First-principles data

When S on W's site at the 1/2⟨111⟩ edge dislocation in W (Im-3m) (Burgers vector 1/2⟨111⟩, line along ⟨112⟩, glide plane (110), one defect per 7.7 Å of line) is calculated with DFT (PBEsol), the core-centre distance of the minimum-energy site is 0.6 angstrom.